Compound & Space group & Case & Theory & Remark & Result \\
\hline
W2RuNi & I4/mmm & (100) surface, 7.6 Å film & rev-vdW-DF2 & - & work function 4.8 eV \\
ordered Cd0.625Hg0.375Te & P-4, No. 81 & neutral vacant Cd site (site 2 of 4), 32-atom cell, from the pure elements & GGA-PBEsol & - & defect formation enthalpy ΔH_f 2.2 eV \\
Co3NiP4 & Pm, No. 6 & neutral vacant P site (next to 4 Co and 2 Ni), 32-atom cell, from the pure elements & r2SCAN+rVV10 & - & defect formation enthalpy ΔH_f 0.7 eV \\
AlAs2In2Sb & P1, No. 1 & - & r²SCAN & - & a-axis lattice constant 4.335 angstrom; cell length b 7.504 angstrom; length of lattice vector c 11.40 angstrom \\
Mg3Si2(100) surface & P4_32_12, No. 96 & 5.2 Å film & r²SCAN & - & surface energy σ 0.7 J m⁻² \\
CrTiSiN & R3m & (11-20) surface, 7.2 Å film & r²SCAN & - & magnetic moment per atom 0.7 μB/atom \\
RhSb & - & (001)-oriented slab, about 10 Å thick, with Ge for the outermost Sb & GGA-PBEsol & doubtful & DOS within ~0.2 eV of E_F 0.505 states/eV per atom \\
AsNb3P2(010) surface & Fdd2, No. 43 & 7.1 Å film & GGA-PBEsol & doubtful: the gap is so narrow that the bands may be crossed or inverted & calculated VBM–CBM gap 0.0 eV \\
Cs2TeCl4Br2 & I4/mmm & - & GGA-PBEsol & - & volume 33 Å³/atom \\
Np2Se5(001) surface & P4_2/nmc, No. 137 & 10.3 Å film & rVV10 & doubtful: it includes the strain energy of another functional's geometry & surface energy σ 0.5 J m⁻² \\
AlIn2NP2(010) surface & Imm2, No. 44 & 9.8 Å film & HISS & - & calculated minimum direct energy gap 1.112 eV \\
Ag3CuS4Se2Sn2 & P1, No. 1 & - & PET-OMAD-S (machine-learned potential) & - & compression modulus 57 GPa \\
hexagonal tantalum diboride(10-11) surface & - & 8.3 Å film & HSE & doubtful: it includes the strain energy of another functional's geometry & surface energy σ 1.7 J m⁻² \\
AuBa2P(11-20) surface & R-3m, No. 166 & 4.6 Å film & HSE & - & calculated VBM–CBM gap 1.7 eV \\
NiRu4Y5(110) surface & P4/mmm, No. 123 & 7.1 Å film & HISS & doubtful: it includes the strain energy of another functional's geometry & surface energy σ 1.8 J m⁻² \\
Cs2HgSnTe4 & I-42m, No. 121 & Au incorporated on the Hg sublattice, 1 in 4 & GGA-PBEsol & - & ΔE_sub 1.0 eV \\